DFT results

OsAl in Pm-3m, Cl at a vacancy of Os near Os on Al's site
functional: r2SCAN
remark: not checked against measurements
formation energy relative to the Cl_Al substitution: -0.63 eV